First-principles data

At the r2SCAN on r2SCAN+rVV10 geometries level, an Al atom (in C3H11AlNO3; bonded to H, O and N, and to O of the surface) of the adsorbed product of the step O-AlH2(NMe3)* + O3 → O-AlH(NMe3)(OOOH)* (earlier: AlH3(NMe3) binds at O-H and loses H as H2) on (101) surface of α-cristobalite SiO₂ with a single-silanol density of 4.9 nm⁻² (surface coverage 0.61 nm⁻²) (remark: the product may have lower forms) shows an initial-state Bader charge of Al (no core hole) of 2.38 e, a final-state partial charge on Al from Bader analysis, including the charge of the core hole of 2.67 e and a change in adsorbate Bader electron population from the ground state to the core-hole state (overestimates electron transfer) of 0.17.
According to r²SCAN, an O atom (bonded to 2 In and 1 Ga; 3.78 Å from the defect) at interstitial H (charge -1; as a hydroxyl; nearest metals In at 2.6 Å, In at 2.6 Å, Ga at 2.8 Å, Ga at 2.9 Å and In at 2.9 Å) in indium gallium oxide (amorphous, 2 In per 1 Ga) (remark: such values missed their lab check; a learned potential made the glass; it may ionize in a larger cell; metals trap two of the electrons, and in HSE06 such forms are almost never as stable as charge +1; includes a lasting rearrangement of the glass) has a ¹⁷O quadrupole coupling constant (C_Q) of 5.12 MHz and a η_Q of 0.45.
According to HSE06 on r2SCAN geometries, an O atom (of a hydroxyl; neighbours In at 2.08 Å (which has 5 O), In at 2.24 Å (6 O); H at 0.990 Å; 0.99 Å from the defect) at interstitial H (charge -1; as a hydroxyl; nearest metals In at 2.6 Å, In at 2.6 Å, In at 3.0 Å, In at 3.0 Å and Ga at 3.2 Å) in indium gallium oxide (amorphous, 3 In per 1 Ga) (remark: such values missed their lab check; a learned potential made the glass; it may ionize in a larger cell; metals trap two of the electrons, and in HSE06 such forms are almost never as stable as charge +1; includes a lasting rearrangement of the glass) has a ¹⁷O quadrupole coupling constant (C_Q) of 6.67 MHz and a η_Q of 0.43.
At the harmonic transition-state theory on optB88-vdW//rev-vdW-DF2 level, the reaction Co(tmeda)Cl2* → Co(CH3N(CH3)CH2CHN(CH3)CH3)Cl2* + H* on Si-terminated CoSi2(111) precovered with 5.4 CH3 per nm² (1.49 nm² cell, tmeda: tetramethylethylenediamine) (remark: the same calculation in rev-vdW-DF2 missed its lab check on clean surfaces' barriers; the surface itself rearranges; only an estimate, as no saddle converged; may be too fast, as any rise to the separated fragments isn't counted) shows a log10 of the forward rate constant in s⁻¹ at 200 °C of 1.4, a log10 of the forward rate constant in s⁻¹ at 300 °C of 3.3 and a log10 of the forward rate constant in s⁻¹ at 400 °C of 4.6.